DFT results

At the SCAN level, zircon-type bismuth vanadium tetraoxide shows a compression modulus of 125 GPa. In the lab, BiVO4 (C2/c) shows a bulk modulus of 150 GPa.